copper (Fm-3m, No. 225), interstitial H paired with Ir substituting for Cu, separated by 3.20 Å, 3 host atoms adjacent to both, 6 Cu around H, 108-site supercell by DFT (r2SCAN) => closest H-Cu contact 1.79 angstrom